{"compound": "Ge1 O8 Sn3", "space_group": "Pmmm", "method": "r2SCAN+rVV10", "reciprocal of the direction-averaged inverse hole effective mass [m_0]": 1.562}
{"compound": "Y2ScAlN4", "space_group": "R3m", "method": "GGA-PBE", "remark": "doubtful: the gap is so narrow that the bands may be inverted", "reciprocal of the direction-averaged inverse hole effective mass [m_0]": 0.417}
{"compound": "In2SeS", "system": "sheet", "method": "r²SCAN", "reciprocal of the direction-averaged inverse hole effective mass [m_0]": 3.620}
{"compound": "Cd5 Mg1 S2 Se4", "space_group": "P3m1", "method": "PBE+D3", "reciprocal of the direction-averaged inverse hole effective mass [m_0]": 0.348}
{"compound": "CdZn3Se4", "space_group": "Pmm2", "method": "GLLB-SC", "reciprocal of the direction-averaged inverse hole effective mass [m_0]": 0.258}
{"compound": "InGa2PAs2", "space_group": "Imm2", "system": "-2% biaxial strain in the (001) plane", "method": "GGA-PBEsol", "reciprocal of the direction-averaged inverse hole effective mass [m_0]": 0.070, "strain energy Es [meV per atom]": 6.604, "average in-plane normal stress (+ tensile, − compressive) [GPa]": -2.239}
{"compound": "Al3 B2 Ga1 N6", "space_group": "P3m1", "method": "GGA-PBEsol", "reciprocal of the direction-averaged inverse hole effective mass [m_0]": 0.699}
{"compound": "Ge1 O4 Si1", "space_group": "Fmmm", "system": "at 16 gigapascals", "method": "GGA-PBEsol", "reciprocal of the direction-averaged inverse hole effective mass [m_0]": 1.709}
{"compound": "Cd4 Pb4 S7 Se1", "space_group": "Cm", "method": "GGA-PBEsol", "reciprocal of the direction-averaged inverse hole effective mass [m_0]": 0.540}
{"compound": "Al1 Ga1 In1 N3", "space_group": "Cm", "system": "(010) biaxial strain, ε∥ = +2.4%, ε⊥ = 0", "method": "revPBE", "reciprocal of the direction-averaged inverse hole effective mass [m_0]": 0.412}
{"compound": "Br1 Ge2 I1 P2 Sn2", "system": "nanosheet, -0.75% equibiaxial in-plane strain", "method": "GGA-PBEsol", "remark": "doubtful", "reciprocal of the direction-averaged inverse hole effective mass [m_0]": 0.429}
{"compound": "Ge3 O9 Sn1 Zr2", "space_group": "Cmmm", "system": "at 12 gigapascals", "method": "vdW-DF-C09", "remark": "doubtful", "reciprocal of the direction-averaged inverse hole effective mass [m_0]": 1.431}
{"compound": "P2 S6 Zr1", "space_group": "Fdd2", "method": "GLLB-SC", "reciprocal of the direction-averaged inverse hole effective mass [m_0]": 1.748}
{"compound": "I2 K1 Tl1", "space_group": "P-3m1", "method": "GGA-PBE", "reciprocal of the direction-averaged inverse hole effective mass [m_0]": 1.310, "Hill shear modulus [GPa]": 5.33, "Young's modulus E in the Hill approximation [GPa]": 13.93, "elastic stiffness coefficient c11 [GPa]": 16.51, "elastic stiffness coefficient c12 [GPa]": 9.27}
{"compound": "Al1 Ga2 Lu1 S6", "space_group": "R3", "method": "rev-vdW-DF2", "reciprocal of the direction-averaged inverse hole effective mass [m_0]": 0.896}
{"compound": "Al1 Ga1 In1 P3", "space_group": "Imm2", "method": "GGA-PBE", "reciprocal of the direction-averaged inverse hole effective mass [m_0]": 0.224}